Simulation summary

| Compound | System | Method | Remark | Result |
|---|---|---|---|---|
| amorphous SiO2 with 4.1 OH per 100 Å² of surface | tricarbonyl(trimethylenemethane)ruthenium adsorbed on a full inhibitor layer of 2,2,6,6-tetramethyl-3,5-heptanedione (enol) (bound by Hthd + OH* → C11H19O2* + H2O; 1.4 per nm²), surface cell area 1.45 nm² | transition-state theory on optB88-vdW//r²SCAN+rVV10 | not checked against measurements; one patch of a glass that a learned potential made; the reference layer relaxed to a lower form; the slab has a lower form; with estimated vibrations | log10 of the rate constant of molecular desorption in s⁻¹ (150 °C) 9.9; log10 of the rate constant of molecular desorption in s⁻¹ (250 °C) 11.4; log10 of the rate constant of molecular desorption in s⁻¹ (350 °C) 12.4 |
| clean copper (111) surface | tetrakis(dimethylamido)hafnium adsorbed on a full inhibitor layer of butanethiol (bound by BuSH → C4H9S* + ½ H2; 6.1 per nm²), less one molecule per cell,, surface cell area 1.48 nm² | transition-state theory on optB88-vdW//r²SCAN+rVV10 | not checked against measurements; with estimated vibrations | log10 of the rate constant of molecular desorption in s⁻¹ (150 °C) 9.3; log10 of the rate constant of molecular desorption in s⁻¹ (250 °C) 11.2; log10 of the rate constant of molecular desorption in s⁻¹ (350 °C) 12.4 |
| amorphous HfO2 with 6.7 OH per 100 Å² of surface | HfCl4 adsorbed on a full inhibitor layer of benzenethiol (bound by PhSH + OH* → C6H5S* + H2O; 4.2 per nm²), surface cell area 1.19 nm² | transition-state theory on optB88-vdW//r²SCAN+rVV10 | not checked against measurements; one patch of a glass that a learned potential made; with estimated vibrations | log10 of the rate constant of molecular desorption in s⁻¹ (150 °C) 12.7 |
| clean TiN(100) | bis(tert-butylimido)bis(dimethylamido)molybdenum adsorbed on a full inhibitor layer of pyridine (bound by pyridine → C5H4N* + ½ H2; 4.5 per nm²), less one molecule per cell,, surface cell area 1.78 nm² | transition-state theory on optB88-vdW//r²SCAN+rVV10 | not checked against measurements; with estimated vibrations | log10 of the rate constant of molecular desorption in s⁻¹ (150 °C) 9.5; log10 of the rate constant of molecular desorption in s⁻¹ (250 °C) 11.4; log10 of the rate constant of molecular desorption in s⁻¹ (350 °C) 12.8 |
| clean tungsten (110) surface | HfCl4 adsorbed on a full inhibitor layer of butylphosphonic acid (bound by BuPO3H2 → PC4H10O3* + ½ H2; 5.4 per nm²), surface cell area 1.48 nm² | transition-state theory on r²SCAN+rVV10 | not checked against measurements; the reference layer relaxed to a lower form; with estimated vibrations | log10 of the rate constant of molecular desorption in s⁻¹ (150 °C) 12.4 |
| Si(100)-(2×1), with one H on each dimer atom | tricarbonyl(1,3-cyclohexadiene)ruthenium adsorbed, 1.18 nm² cell | transition-state theory on HSE06-D3(BJ)//r²SCAN+rVV10 | not checked against measurements | log10 of the rate constant of molecular desorption in s⁻¹ (150 °C) 11.8; log10 of the rate constant of molecular desorption in s⁻¹ (250 °C) 12.9 |
| amorphous Si3N4, surface groups: 4.3 NH2/nm² + 4.3 NH/nm² | tricarbonyl(2,3-dimethylbutadiene)ruthenium adsorbed on a full inhibitor layer of acetylacetone (enol) (bound by Hacac + NH2* → C5H7O2* + NH3; 3.4 per nm²), surface cell area 1.16 nm² | transition-state theory on r²SCAN+rVV10 | not checked against measurements; one patch of a glass that a learned potential made; the slab has a lower form; with estimated vibrations | log10 of the rate constant of molecular desorption in s⁻¹ (150 °C) 12.7 |
| clean ruthenium (0001) surface | bis(ethylcyclopentadienyl)ruthenium adsorbed on a full inhibitor layer of diethyl disulfide (bound by Et2S2 → 2 C2H5S*; 2.5 per nm²), surface cell area 1.57 nm² | transition-state theory on r²SCAN+rVV10 | not checked against measurements; with estimated vibrations | log10 of the rate constant of molecular desorption in s⁻¹ (150 °C) 12.3 |